DFT results

With PBEsol, we obtain for the La-Mn-Pt compound La2MnPt9 (space group P4/mmm) a D(E) averaged from about 0.4 eV below to about 0.4 eV above E_F of 0.703 states/eV per atom, a spin polarization near the Fermi level of 12.57 % and a max. atomic spin moment m_s of 3.807 μB. With r2SCAN, we obtain for a vanadium substitutional on titanium in h-TiAl2 (on 1 of 12 sublattice sites) a D(E) averaged from about 0.4 eV below to about 0.4 eV above E_F of 0.445 states/eV per atom. Calculations on a phosphorus substitutional on sulfur (P_S) (site 4 of 4) in zirconium cobalt sulfide (Zr2CoS4) (space group Cm) (x_P = 25%) with r²SCAN+rVV10 yield a D(E) averaged from about 0.4 eV below to about 0.4 eV above E_F of 0.238 states/eV per atom, a spin polarization near the Fermi level of -45.16 %, a M_tot per cell of 2.026 μB and a max. atomic spin moment m_s of 1.885 μB. With r²SCAN+rVV10, we obtain for a neutral ruthenium vacancy (V_Ru) in Ru-Co-Ni compound RuCo2Ni (space group P4/mmm) (32-atom supercell) a D(E) averaged from about 0.4 eV below to about 0.4 eV above E_F of 0.870 states/eV per atom, a spin polarization near the Fermi level of -36.79 %, a M_tot per cell of 47.2 μB and a max. atomic spin moment m_s of 2.081 μB.